Calculated properties

formula	system	functional	θ_max(Cl–Ta–P) [degrees]
gaseous TaCl5(PMe3)	name: pentachloro(trimethylphosphine)tantalum	ωB97X-D3(BJ)	175